Computed values

Ag7Pd2Ba3 (space group R-3m) by HSE12s => theoretical band gap 0.00 eV
(11-20) SnLa2MgO6 surface (space group R-3), film 11.4 angstroms in thickness by PBEsol => electron affinity 3.28 eV
(100) Al2CuAgS4 surface (space group I-42m), film 5.3 angstroms in thickness by PBEsol => electron affinity 5.04 eV
Al4Ta2Zr (space group I4/mmm), neutral Ta vacancy defect (VTa), supercell of 28 atoms by BLYP => density of states within about 0.4 eV of the Fermi level 0.534 states/eV per atom